DFT results

Formula	Space group	System	Method	Remark	Highest-frequency Γ mode without LO–TO splitting [cm⁻¹]
rhombohedral Cl6SnZr	R-3	[0001] axis strained uniaxially by +1.6%	LDA	without LO-TO splitting	330
Sr3Bi2	P-3m1	-	SevenNet-0 (machine-learned potential)	without LO-TO splitting	84